First-principles data

Compound, Space group, Method, Result
Cu8NiZn3, No. 6, r²SCAN, Ni–Zn nearest-neighbor distance 2.48 Å; distance between nearest copper atoms 2.51 Å; Cu–Zn nearest-neighbor distance 2.53 Å
LaO6Sr2W, No. 12, r2SCAN+U, W–O nearest-neighbor distance 1.93 Å; La–O nearest-neighbor distance 2.35 Å; Sr–O nearest-neighbor distance 2.54 Å
Ga2LaNi5, No. 71, r²SCAN, Ni–Ga nearest-neighbor distance 2.29 Å; La–Ni nearest-neighbor distance 3.07 Å
NiPu2Sb4, No. 115, r2SCAN+rVV10, Ni–Sb nearest-neighbor distance 2.50 Å; Pu–Ni nearest-neighbor distance 3.03 Å; distance between nearest antimony atoms 3.05 Å
NiRh2Ti2, No. 36, r²SCAN, Ti–Rh nearest-neighbor distance 2.50 Å; Ti–Ni nearest-neighbor distance 2.54 Å
Na3CuTi3S8, R-3m, r²SCAN, Ti–S nearest-neighbor distance 2.43 Å; Cu–S nearest-neighbor distance 2.48 Å; Na–S nearest-neighbor distance 2.79 Å
CoFe4Zr5, No. 123, r²SCAN, Zr–Fe nearest-neighbor distance 2.74 Å; Zr–Co nearest-neighbor distance 2.78 Å
Br3CeCl, No. 12, r2SCAN+rVV10, Ce–Br nearest-neighbor distance 2.66 Å; Ce–Cl nearest-neighbor distance 2.70 Å